r2SCAN predicts that MgLu2B6 (P6/mmm) has a calculated density of 7.598 g cm⁻³, a mean nearest-neighbor separation of 2.087 angstrom, a unit-cell parameter a of 5.512 angstrom, a unit cell dimension c of 3.647 angstrom and a mean Lu–neighbor distance (12 nearest neighbors) of 2.588 angstrom.
HSE06 gives Ba6In4O10SeTe (I4/mmm) a calculated density of 6.441 g cm⁻³, a mean nearest-neighbor separation of 2.427 angstrom, a unit-cell parameter a of 5.989 angstrom, a unit cell dimension c of 23.71 angstrom, a mean Se–neighbor distance (22 nearest neighbors) of 3.922 angstrom and a mean Te–neighbor distance (22 nearest neighbors) of 3.922 angstrom.
r2SCAN gives tungsten digermanide (WGe2) (P6_222) a calculated density of 12.08 g cm⁻³, a mean nearest-neighbor separation of 2.650 angstrom, a unit-cell parameter a of 4.809 angstrom, a unit cell dimension c of 6.774 angstrom and a mean Ge–neighbor distance (10 nearest neighbors) of 2.726 angstrom. Experiment gives WGe2 (MoSi2 type, I4/mmm) a density of 12.1 g/cm³ (X-ray density, Ge-rich limit of homogeneity range, X-ray powder diffraction).
r2SCAN gives NiPt3Si8 (Pm-3m) a calculated density of 7.876 g cm⁻³, a mean nearest-neighbor separation of 2.402 angstrom, a unit-cell parameter a of 5.679 angstrom, a mean Ni–neighbor distance (8 nearest neighbors) of 2.373 angstrom and a mean Pt–neighbor distance (8 nearest neighbors) of 2.489 angstrom.
r2SCAN+rVV10 predicts that MnO6PdPt (P312) has a calculated density of 7.546 g cm⁻³, a mean nearest-neighbor separation of 1.947 angstrom, a unit-cell parameter a of 5.224 angstrom, a unit cell dimension c of 4.212 angstrom, a mean Pd–neighbor distance (6 nearest neighbors) of 2.012 angstrom and a mean Pt–neighbor distance (6 nearest neighbors) of 2.017 angstrom.
r2SCAN predicts that ordered BaS0.5Te0.5 (Pmmn) has a calculated density of 4.689 g cm⁻³, a mean nearest-neighbor separation of 3.265 angstrom, a unit-cell parameter a of 4.721 angstrom, a cell length b of 6.804 angstrom, a unit cell dimension c of 9.576 angstrom and a mean S–neighbor distance (6 nearest neighbors) of 3.288 angstrom.
r2SCAN gives Ge2N3P (P2_1) a calculated density of 4.944 g cm⁻³, a mean nearest-neighbor separation of 1.667 angstrom, a unit-cell parameter a of 4.577 angstrom, a cell length b of 5.904 angstrom, a unit cell dimension c of 5.426 angstrom and a conventional-cell β of 90.47 degrees.
PBEsol gives Cu2Fe4Ni5Pt (I4/mmm) a calculated density of 10.32 g cm⁻³, a mean nearest-neighbor separation of 2.471 angstrom, a unit-cell parameter a of 3.575 angstrom, a unit cell dimension c of 21.11 angstrom, a mean Ni–neighbor distance (12 nearest neighbors) of 2.505 angstrom and a mean Pt–neighbor distance (12 nearest neighbors) of 2.565 angstrom.
HSE06 predicts that Ag2BeS3SnTe (P1) has a calculated density of 5.049 g cm⁻³, a mean nearest-neighbor separation of 2.307 angstrom, a unit-cell parameter a of 5.798 angstrom, a cell length b of 6.031 angstrom, a unit cell dimension c of 6.653 angstrom and a mean shortest distance from S to any other atom of 2.108 angstrom.
r2SCAN predicts that Sr5N2SeS (Cm) has a calculated density of 4.101 g cm⁻³, a mean nearest-neighbor separation of 2.661 angstrom, a unit-cell parameter a of 14.11 angstrom, a cell length b of 4.986 angstrom, a unit cell dimension c of 8.106 angstrom and a conventional-cell β of 124.9 degrees.
r2SCAN gives ordered Cs1.5K1.5As (R-3m) a calculated density of 2.672 g cm⁻³, a mean nearest-neighbor separation of 3.458 angstrom, a unit-cell parameter a of 7.181 angstrom, a unit cell dimension c of 27.80 angstrom and a mean K–neighbor distance (2 nearest neighbors) of 3.246 angstrom.
r2SCAN predicts that Hf2Nb2CoNiGe4 (Cm) has a calculated density of 10.11 g cm⁻³, a mean nearest-neighbor separation of 2.444 angstrom, a unit-cell parameter a of 9.552 angstrom, a cell length b of 3.920 angstrom, a unit cell dimension c of 9.430 angstrom and a conventional-cell β of 117.7 degrees.